First-principles data

## pyrite-type AuSb2
PET-MAD-S 1.6 (machine-learned potential) results
remark: without LO-TO splitting
top zone-centre optical mode: 152 1/cm

## MnFe2Co [P3m1, trigonal]
MACE-MPA-0 (machine-learned potential) results
formation energy from the elements: 0.1 eV per atom